Task: estimate the ωB97M-V//ωB97X-D3(BJ) result for gaseous MoCpCl2⁻ (triplet, anion of: dichloro(cyclopentadienyl)molybdenum) (remark: the singlet is spin-contaminated, so the true gap may differ much).
Answer: electronic energy of the singlet state with respect to the triplet state 0.31 eV

Q: What does LC-ωPBE-D3(BJ)/SMD//B3LYP-D4 give for the breaking of the Al-O bond by aqueous Cl⁻ in aluminum silicate modeled as the cluster Al(OH)$_2$(H$_2$O)-OSi(OH)$_3$ (3 further explicit waters, etchant at 1 mol/L, a path on which the metal first binds the new group) (remark: this method missed its lab check; the change with temperature is unreliable; the metal has fewer neighbors than in many solids, so may react far more easily than its film; the metal may hold too few waters; ωB97M-V's barriers on metals are below measured ones; forms with a further bridge, which can be much lower, were left out)?
A: The log₁₀(k$_{TST}$/s⁻¹) per bond (80 °C, [etchant] = 1 M) is 4.8.

Q: What does HISS give for an O vacancy with added 2 F near the interface of amorphous HfO2 on amorphous InGaZn4O7 (6.7 Å into the amorphous InGaZn4O7 from interface 1) (remark: one site in one model; a lower structure may be missing; a nearby site is lower; a lower state of another sort isn't counted; not checked against measurements)?
A: The E$_b$ relative to 2 free F atoms (positive if bound), E$_F$ at the VBM of a-InGaZn$_4$O$_7$ is 2.27 eV, the −ΔE for the capture of 2 free F atoms, E$_F$ at midgap of a-InGaZn$_4$O$_7$ is 5.67 eV and the E$_{bind}$(2 F) referenced to free atoms, positive for binding, at E$_F$ = E$_C$ of a-InGaZn$_4$O$_7$ is 9.06 eV.

Task: estimate the r2SCAN result for Al on Ga's site next to N on O's site in InGaZnO4 (P2/m) (Ga and Zn ordered in rows, charge +2, C1 but nearly Cs symmetry, local vibrational mode: the 3rd highest of 4 found about its light atoms, shared by the defect's Al and N) (remark: its lab check passed, but had no case like this; the defect has a further local mode, which wasn't calculated).
Answer: harmonic frequency ω 773 cm-1 and localised-mode wavenumber in the harmonic approximation for ¹⁵N rather than ¹⁴N on the defect's N site 763 cm-1

Task: estimate the HISS + transition-state theory with a kT/h prefactor result for ordinary Si–Si bond in the vicinity of the Si(001)/SiO$_2$ interface (0.2 Å into the amorphous SiO2 from interface 2, total charge 0, reaction: Si-Si + H2 → Si-H + H-Si) (remark: one path at one site in one model; a route with other bond changes is lower; not checked against measurements).
Answer: log10(k$_f$/s⁻¹) with zero-point energy correction at 125 °C -21.1, log10(k$_f$/s⁻¹) with zero-point energy correction at 400 °C -7.0, log10(k$_{reverse}$ [s⁻¹]) at 125 °C, incl. ZPE -15.9 and log10(k$_{reverse}$ [s⁻¹]) at 400 °C, incl. ZPE -3.9

Q: What does r²SCAN+rVV10 give for the reaction Mo(C6H6)2 → C12H11Mo* + H* (by C-H scission, with the H going to the surface's N) on bare TiN(100) (1.16 nm² cell) (remark: not checked against measurements; a structure isn't fully relaxed)?
A: The reaction energy to the adsorbed products, relative to the separated reactants is -0.07 eV.

Q: What does scalar-relativistic LDA give for an isolated pair of neutral P and Re atoms (lowest electronic state found, classical scattering by the repulsive part of the potential, by centre-of-mass energy) (remark: not checked against measurements)?
A: The σ$_m$ at 100 eV is 3.90 Å², the σ$_m$ at 300 eV is 2.45 Å², the σ$_m$ at 1000 eV is 1.30 Å² and the σ$_m$ at 3000 eV is 0.665 Å².

Q: What does r²SCAN with semicore states give for an In atom (bonded to 6 O at 2.09 to 2.45 Å) in amorphous InGaZnO_x (In/Ga/Zn molar ratio 2/1/1) (defect-free, quenched sample 5) (remark: such values missed their lab check, which had only other elements; a learned potential made the glass)?
A: The ¹¹⁵In NQCC (C_Q) is -212 MHz.

Task: estimate the PBE0-D3(BJ)/SMD//B3LYP-D4 with no outer waters and a literature proton hydration energy result for the aqueous half-reaction [Ru(C2H7NO)(H2O)4]³⁺ + e⁻ ⇌ [Ru(C2H7NO)(H2O)4]²⁺ (ligand, in any protonation state: ethanolamine) (remark: the same calculation in ωB97M-V/SMD missed its lab check; the method's mean absolute error on like measurements is 0.38 V).
Answer: standard-state reduction potential referenced to SHE 0.59 V

Task: estimate the RPBE//r²SCAN+rVV10 result for the removal of one surface atom as H2O(g) on reconstructed, initially clean β-Ga$_2$O$_3$(010) surface with 20.4 adsorbed H atoms per nm² (1.37 nm² cell) (remark: not checked against measurements; a rebuilt layer, which a real surface needn't reach; an upper bound).
Answer: E$_{rem}$, lowest value among the sites found, any ligands sourced from the surface 0.28 eV

Task: estimate the r²SCAN + one-dimensional multiphonon theory with HSE06 coupling result for the point defect V$_{\mathrm{O}}$ in ordered Hf$_{0.5}$Zr$_{0.5}$O$_2$ (Pc) (on the O site with 2 Hf + 1 Zr neighbours at a mean 2.11 Å, net spin 0 μB at charge +2 and 1 μB at charge +1) (remark: from an extrapolated curve; near or past the s-wave limit, so it only shows fast capture; such values missed their lab check badly, and real capture can be far faster).
Answer: direct non-radiative multiphonon capture cross-section for electrons at 300 K, defect initially in charge state +2 7.9e-14 cm²

Task: estimate the rev-vdW-DF2 result for AlH on the (0001) surface of cobalt.
Answer: nearest-neighbour Al_ads–Co_surf distance 2.42 angstrom and d(Al–H) in the adsorbate 1.59 angstrom

Q: What does PBEsol on r²SCAN geometries give for Ti in solid solution in tantalum disilicide (P6$_2$22) (rich limits set by the pure elements or spontaneous vacancies, ignoring other compounds) (remark: not checked against measurements)?
A: The Ta-rich equilibrium activation enthalpy of interstitial diffusion, with its most stable site as the zero of energy is 5.52 eV and the Si-rich equilibrium activation enthalpy of interstitial diffusion, with its most stable site as the zero of energy is 7.27 eV.

Q: What does transition-state theory on r²SCAN+rVV10 give for the reaction O-Sn(NMe2)3* → O-Sn(NMe2)(NMeCH2)* + HNMe2 (hydrogen transfer between ligands; following O-H* + Sn(NMe2)4 → O-Sn(NMe2)3* + HNMe2; the grafted Sn is bonded to one O of the surface) on α-cristobalite SiO2(101) with 4.9 single silanols per nm² (1.63 nm² cell) (remark: not checked against measurements; a lower path may exist)?
A: The log10 of the rate constant in s⁻¹ at 100 °C is -12.7, the log10 of the rate constant in s⁻¹ at 200 °C is -7.4, the log10 of the rate constant in s⁻¹ at 300 °C is -4.0 and the log10 of the rate constant in s⁻¹ at 400 °C is -1.5.

Q: What does ωB97M-V//ωB97X-D3(BJ) give for dissociative electron ionisation of an isolated ReOCl molecule into ReCl⁺, atomic oxygen and 2 outgoing electrons (remark: not checked against measurements; includes a large, rough spin-orbit shift)?
A: The thermochemical threshold at 0 K is 14.53 eV.

Q: What does LDA give for Pca21-phase ZrO$_2$ with silicon on 3.12% of its cation sites and charge-uncompensated vacancies on 3.12% of its O sites (stress-free, one quasi-random Zr31SiO62 cell) (remark: not checked against measurements)?
A: The Hill-averaged bulk modulus is 214 GPa and the polycrystalline shear modulus in the Hill approximation is 101 GPa.

Task: estimate the ωB97M-V/SMD//B3LYP-D4 with 12 explicit outer waters plus a DLPNO-CCSD(T) correction found without them result for [Bi(H$_2$O)$_8$]³⁺(aq) + C$_2$H$_8$N$_2$(aq) ⇌ [Bi(C$_2$H$_8$N$_2$)(H$_2$O)$_5$]³⁺(aq) + 3 H$_2$O (ligand, in any protonation state: ethylenediamine) (remark: the same calculation in ωB97M-V/SMD missed its lab check; the method's mean absolute error on like measurements is 2.3 log units; a structure keeps a stray imaginary mode).
Answer: log K for binding at 25 °C 12.8

Q: What does HSE06 on r²SCAN geometries give for GaAs (F-43m) with Si on 3.12% of the As sites (6.9×10²⁰ cm⁻³) (periodic array of neutral dopants, at the undoped r2SCAN lattice, no spin-orbit coupling) (remark: not checked against measurements)?
A: The doped-to-undoped band velocity ratio at the Fermi surface, corrected for supercell band folding is 1.01, the Fermi-surface spectral weight of the unfolded band is 93 %, the fraction of the band's weight on silicon at the Fermi surface is 4.3 % and the Fermi-surface band character from the original atom on the dopant site, before substitution is 2.3 %.

Q: What does DD-RSH-CAM give for Sb on Cd's site in wurtzite CdS (P63mc)?
A: The Sb–S nearest-neighbour bond length for charge +3 is 2.34 angstrom, the antimony displacement from the lattice site in the +3 charge state is 0.03 angstrom, the Sb–S nearest-neighbour bond length for charge +2 is 2.50 angstrom, the antimony displacement from the lattice site in the +2 charge state is 0.04 angstrom, the Sb–S nearest-neighbour bond length for charge +1 is 2.60 angstrom and the antimony displacement from the lattice site in the +1 charge state is 0.07 angstrom.

Q: What does r²SCAN + T-matrix and Boltzmann transport give for the point defect In$_{\mathrm{Zn}}$ in wurtzite zinc oxide (charge +1, no free-carrier scattering, averaged over directions) (remark: this method missed its lab check on dopants that give free carriers; the defect's scattering is probably a little low)?
A: The phonon thermal conductivity at 300 K and a defect density of 1 × 10¹⁷ cm⁻³ is 48.1 W/(m K), the k$_L$ (300 K, defect conc. 1e18 cm⁻³) is 47.9 W/(m K), the lattice thermal conductivity (LTC) with 1 × 10^19 defects/cm^3 at T = 300 K is 46.0 W/(m K), the lattice thermal conductivity at 300 K for a defect concentration of 1 × 10²⁰ cm⁻³ is 36.5 W/(m K) and the κ$_{lat}$(300 K) at a defect concentration of 1×10²¹ cm⁻³ is 18.4 W/(m K).

Task: estimate the r²SCAN+rVV10 result for the reaction Ru(chd)(CO)3 → RuC9H8O3* (in which its Ru-C bond parts; Ru(chd)(CO)3 = tricarbonyl(1,3-cyclohexadiene)ruthenium) on Pt(111) (clean surface) (1.07 nm² cell) (remark: this method missed its lab check on barriers; its electronic state is in doubt; the adsorbed molecule has a nearly broken bond; the saddle may be that of another motion).
Answer: activation energy from the adsorbed state 2.41 eV

Task: estimate the ωB97M-V/SMD//B3LYP-D4 with 12 explicit outer waters result for the one-electron reduction of [VOF$_2$(H$_2$O)$_3$]⁺ to [VOF$_2$(H$_2$O)$_3$] in aqueous solution (remark: the method's mean absolute error on like measurements is 0.19 V).
Answer: standard-state reduction potential referenced to SHE 1.44 V

Q: What does optB88-vdW//rev-vdW-DF2 give for the CNH$_2$_ads → CNH_ads + H_ads step on the Ru/Si-terminated surface of CsCl-type RuSi(110) (remark: the same calculation in rev-vdW-DF2 missed its lab check)?
A: The transition-state energy relative to the adsorbed reactant is 1.34 eV.

Q: What does r²SCAN with semicore states give for an O atom (bonded to 4 Zn at 1.91 to 2.00 Å) in amorphous In-Zn oxide (In:Zn = 1:3) (defect-free, quenched sample 1) (remark: such values missed their lab check; a learned potential made the glass)?
A: The C_Q(¹⁷O) is 1.86 MHz.